DFT results

crystal; system; functional; remark; dNN of Au [Å]
an extra Au atom in organosilicate glass (SiCOH) with CH2 as a quarter of its bridges; charge -1, mean over cells' lowest sites; DFT-r2SCAN; "this method missed its lab check; the glass is a bond-switching model"; 1.60